Computed values

We ran HISS on a neutral S-on-Se antisite (site 2 of 2) in Hg4S3Se (P3m1) (48-atom cell) and found that its computed widest DOS gap near the Fermi level E_F is 0.461 eV and its computed E_LUMO − E_HOMO is 0.461 eV. We ran HSE on the (100) surface of Ag2GaBS4 (I-4) (5.5 Å film) and found that its computed band gap is 2.58 eV. When substitutional Cu on the Au site (Cu_{Au}) in cubic AlAu2Hf3 (No. 227) (on 1 of 8 sublattice sites) is calculated with r²SCAN, the a-axis length is 12.19 Å, the mean dopant–neighbour distance over the 12 closest atoms is 2.846 Å and the relative variation of the volume per atom is -1.271 %. When a neutral missing Si atom (V_{Si}) in trigonal Hf6Si2P (No. 157) (cell size N_atoms = 54) is calculated with GGA-PBEsol, the electronic density of states near the Fermi level (within about 0.4 eV) is 0.455 states/eV per atom. When substitutional Ge on the In site (Ge_{In}) in orthorhombic HfInAgS4 (No. 74) (on 1 of 4 sublattice sites) is calculated with PET-OMAD-S (machine-learned potential), the substitution energy is 0.86 eV. When tetragonal Li3PSe4 (No. 121) is calculated with r²SCAN, the cell volume per atom is 22.9 Å3/atom. We ran vdW-DF-cx on tetragonal Ir3Co5Ti8 (No. 139) and found that its magnetic moment is 0.42 μB/atom. We ran r²SCAN on tetragonal Y4CS3 (No. 139) and found that its computed band gap is 0.00 eV.